DFT results

We ran GGA-PBEsol on the neutral H interstitial in FeN (space group #119) (+2.4% biaxial strain in the (001) plane, 32-atom supercell) and found that its largest atomic shift in the host crystal is 0.985 Å.
When the neutral O interstitial in HfN (space group #194) (36-atom supercell) is calculated with r²SCAN, the largest atomic shift in the host crystal is 0.279 Å.
When the neutral Li interstitial in β-GaN (32-atom supercell) is calculated with GGA-PBEsol, the largest atomic shift in the host crystal is 0.101 Å.
When a neutral Te interstitial in Na2Te (space group Fm-3m) (24-atom cell) is calculated with GGA-PBE, the largest atomic shift in the host crystal is 1.222 Å.
We ran GGA-PBEsol on the neutral vanadium self-interstitial in LuAgV₄O₁₂ (space group #2) (36-atom supercell) and found that its largest atomic shift in the host crystal is 1.716 Å.
We ran GGA-PBEsol on the neutral Ba self-interstitial in Ba₂GeSi (space group #38) (28-atom supercell) and found that its largest atomic shift in the host crystal is 0.469 Å.
We ran GGA-PBEsol on a neutral P-on-Al antisite (4-fold site) in Al2NP (space group R3m) (28-atom cell) and found that its largest atomic shift in the host crystal is 0.214 Å.
When a neutral O interstitial in wurtzite MgTe (space group P63mc) (36-atom cell) is calculated with GGA-PBE, the largest atomic shift in the host crystal is 0.861 Å.